Calculated properties

Formula; Space group; Case; Method; Remark; Result
amorphous InGaZnO4 with 6.9 OH per nm²; -; band of the O-H stretch of OH bonded to Ga (one mode per cell) at the reacting site before the step O-H* + MoO2Cl2 → O-MoO2Cl* + HCl, 1.2 nm² cell; r²SCAN+rVV10; "such values missed their lab check in r2SCAN+rVV10; one small patch, and a learned potential made the glass"; "harmonic wavenumber 3814 cm-1; anharmonic wavenumber (Morse estimate) 3628 cm-1; harmonic wavenumber with D in place of H 2776 cm-1"
bare ruthenium (0001) substrate; -; "band of the bend of CH bonded to two C and Ru (mixed with the C-C stretch of CH bonded to two C and Ru; the highest in wavenumber of 6 such; 2 modes per cell) at the reacting site before the step C5H5* + H* → CpH (earlier: CpH dissociates at a bond to H), 1.0 nm² cell"; DFT (PBEsol); such values missed their lab check in r2SCAN+rVV10; harmonic wavenumber (intensity-weighted mean) 1321 cm-1
amorphous SiO2 with 4.1 OH per nm²; -; "loss peak (mostly the O-H stretch of weakly hydrogen-bonded OH bonded to Si; the higher in wavenumber of 2 such) in the infrared difference spectrum (after less before, reacting groups only, field normal to the surface, 20 cm-1 line width) of the step O-H* + O-HfBr3* → (O)2HfBr2* + HBr (earlier: HfBr4 binds at O-H and loses Br as HBr), 1.5 nm² cell"; r²SCAN+rVV10; "such values missed their lab check in r2SCAN+rVV10; one small patch, and a learned potential made the glass; the product may have lower forms"; harmonic wavenumber 3732 cm-1
β-Si3N4(0001) with 6.0 NH2/nm² and 6.0 NH/nm²; -; "band of the Si-N stretch of NH2 bonded to Si (mixed with the motion of the slab's own bonds; 4 modes per cell) at the reacting site before the step N-H* + SiMe3(NMe2) → N-SiMe2(NMe2)* + CH4, 1.5 nm² cell"; rev-vdW-DF2; such values missed their lab check in r2SCAN+rVV10; harmonic wavenumber (intensity-weighted mean) 811 cm-1
wurtzite GaN; P63mc; Mn on Ga's site next to interstitial Be, charge +1, Cs symmetry, local vibrational mode: the highest of 7; HSE06 at r²SCAN's lattice; -; harmonic wavenumber 870 cm-1
hydroxylated α-Al2O3(0001) (15.3 bridging OH/nm²); -; "band of the O-H stretch of weakly hydrogen-bonded OH bonded to two Al (the higher in wavenumber of 2 such; one mode per cell) at the reacting site before the step O-SiMe3* + TiCl4 → O-TiCl3* + SiMe3Cl (earlier: SiMe3(NMe2) binds at O-H and loses NMe2 as HNMe2), 1.4 nm² cell"; r²SCAN+rVV10; such values missed their lab check in r2SCAN+rVV10; "harmonic wavenumber 3890 cm-1; harmonic wavenumber with D in place of H 2831 cm-1"
bare molybdenum (110) substrate; -; "band of the antisymmetric N-C stretch of CH3 bonded to N (mixed with the rock of CH3 bonded to N; one mode per cell) at the reacting site before the step NMe2* → NMe* + CH3* (earlier: NMe2 is adsorbed alone), 1.1 nm² cell"; rev-vdW-DF2; such values missed their lab check in r2SCAN+rVV10; harmonic wavenumber 1078 cm-1
otherwise H-covered 4H-SiC(11-20); -; "band of the Si-H stretch of SiH bonded to three C (the higher in wavenumber of 2 such; 2 modes per cell) beside the reacting site before the step SiH4(g) → SiH3* + H* (at two bonded surface atoms (bare Si and bare C)), 1.1 nm² cell"; rev-vdW-DF2; -; harmonic wavenumber (intensity-weighted mean) 2130 cm-1
silicon (001) (clean, 2x1 reconstruction); -; band of the antisymmetric Sn-H stretch of SnH2 bonded to Ge (one mode per cell) at the reacting site after the step SnH4(g) → SnH3* + H* (at neighbouring atoms of two dimers in one row (bare Si and bare Ge)), 2.4 nm² cell; rev-vdW-DF2; the product may have lower forms; harmonic wavenumber 1812 cm-1
Ir(111), with a quarter layer of O in fcc hollows (2×2); -; gain peak (mostly the bend of CH bonded to two C, Ir and Pt) in the infrared difference spectrum (after less before, reacting groups only, field normal to the surface, 20 cm-1 line width) of the step Pt(MeCp)Me3 → C9H15Pt* + H* (Pt(MeCp)Me3 dissociates at a C-H bond of the ring's methyl), 1.0 nm² cell; r²SCAN+rVV10; "such values missed their lab check in r2SCAN+rVV10; the product may have lower forms"; harmonic wavenumber 1190 cm-1
HfO2; Pca2_1, #29; carbon-carbon pair (C_O–C_O), charge -2, at a 3-fold site of O and a 4-fold site of O, C1 symmetry, local vibrational mode: the 2nd highest of 2, an asymmetric Hf-C-Hf stretch; r2SCAN meta-GGA; "its lab check passed, but had no case like this; may lie within the host's longitudinal optical band"; harmonic wavenumber 817 cm-1
hydroxylated hexagonal La2O3(0001) surface with 10.0 OH/nm²; -; gain peak (mostly the O-H stretch of OH bonded to three La) in the infrared difference spectrum (after less before, reacting groups only, field normal to the surface, 20 cm-1 line width) of the step O-H* + O-HfCl3* → (O)2HfCl2* + HCl (earlier: HfCl4 binds at O-H and loses Cl as HCl), 1.2 nm² cell; r²SCAN+rVV10; "such values missed their lab check in r2SCAN+rVV10; one of several forms of this termination; the product may have lower forms"; harmonic wavenumber 3806 cm-1
SH/H-terminated Ge(100)-(2×1) (one of each per dimer, all SH on the same side of the dimer row); -; "band of the antisymmetric Hf-N stretch of N bonded to two C and Hf (mixed with the rock of CH3 bonded to N; symmetric N-C stretch of CH3 bonded to N; one mode per cell) at the reacting site after the step S-H* + Hf(NMe2)4 → S-Hf(NMe2)3* + HNMe2, 1.3 nm² cell"; rev-vdW-DF2; the product may have lower forms; harmonic wavenumber 533 cm-1
bare Al(111); -; "band of the rock of CH3 bonded to N (the highest in wavenumber of 3 such; one mode per cell) at the reacting site before the step SiMe3* → SiMe2* + Me* (earlier: SiMe3(NMe2) dissociates at its bond to NMe2), 1.1 nm² cell"; rev-vdW-DF2; such values missed their lab check in r2SCAN+rVV10; harmonic wavenumber 1189 cm-1
wurtzite ZnO; P6_3mc, #186; sodium-lithium pair (Na_Zn–Li_i), charge 0, Cs symmetry, local vibrational mode: the highest of 2; HSE06 at r²SCAN's lattice; "its lab check passed, but had no case like this; the structure may be metastable in r2SCAN"; harmonic wavenumber 666 cm-1
cubic Y2O3; Ia-3, #206; nitrogen-silicon pair (N_O–Si_Y), charge +1, C1 symmetry, local vibrational mode: the highest of 5, shared by the defect's Si and N; RPBE at r²SCAN's lattice; its lab check passed, but had no case like this; harmonic wavenumber 752 cm-1
AlN(10-10), with one NH2 on each top Al and one H on each top N; -; "band of the rock of CH3 bonded to N (mixed with the rock of CH3 bonded to C; the higher in wavenumber of 2 such; 3 modes per cell) at the reacting site after the step N-H* + Hf(NEtMe)4 → N-Hf(NEtMe)3* + HNEtMe, 0.9 nm² cell"; DFT (PBEsol); the product may have lower forms; harmonic wavenumber (intensity-weighted mean) 1197 cm-1
cubic GaAs; -; boron-copper pair (B_Ga–Cu_Ga), charge -1, Cs symmetry, local vibrational mode: the 3rd highest of 3; RPBE at r²SCAN's lattice; -; harmonic wavenumber (64-site cell, one k-point) 484 cm-1
molybdenite (MoS2); P6_3/mmc, #194; fluorine-hydrogen pair (F_S–H_i), 2H polytype, at the measured lattice, charge -1, Cs symmetry, local vibrational mode: the 2nd highest of 4; r2SCAN meta-GGA; -; "harmonic wavenumber 1119 cm-1; harmonic wavenumber (D in place of the defect's H) 800 cm-1"
clean Si0.25Ge0.75(001)-2×1; -; band of the rock of PH2 bonded to Si (one mode per cell) at the reacting site after the step PH3(g) → PH2* + H* (at the two atoms of one dimer (bare Si and bare Si)), 2.5 nm² cell; r²SCAN+rVV10; the product may have lower forms; "harmonic wavenumber 690 cm-1; harmonic wavenumber with D in place of H 509 cm-1"
W(110)-(2×1)-O surface, 0.5 ML O in threefold hollows; -; band of the symmetric C-H stretch of CH3 bonded to Si (3 modes per cell) at the reacting site after the step SiMe3(NMe2) → SiMe3* + NMe2*, 1.1 nm² cell; r²SCAN+rVV10; "such values missed their lab check in r2SCAN+rVV10; the product may have lower forms"; "harmonic wavenumber (intensity-weighted mean) 3013 cm-1; anharmonic wavenumber (Morse estimate) 2884 cm-1; harmonic wavenumber with D in place of H 2166 cm-1"
monoclinic Ga2O3; -; lithium-nitrogen pair (Li_Ga–N_O), charge +3, at a 4-fold site of Ga and a 3-fold site of O, C1 symmetry, local vibrational mode: the 3rd highest of 3; HSE06 at r²SCAN's lattice; "its lab check passed, but had no case like this; may lie within the host's longitudinal optical band"; harmonic wavenumber 839 cm-1
c-BAs; -; hydrogen in an interstitial position, charge -1, C3v symmetry, local vibrational mode: the 3rd highest of 4, mostly of atoms other than the defect's H, 2-fold degenerate; RPBE at r²SCAN's lattice; may lie within the host's longitudinal optical band; harmonic wavenumber (64-site cell, one k-point) 726 cm-1
zinc-blende GaP; F-43m, #216; nitrogen-oxygen pair (N_P–O_P), charge 0, Cs symmetry, local vibrational mode: the 2nd highest of 5; HSE06 at r²SCAN's lattice; -; harmonic wavenumber (64-site cell, one k-point) 491 cm-1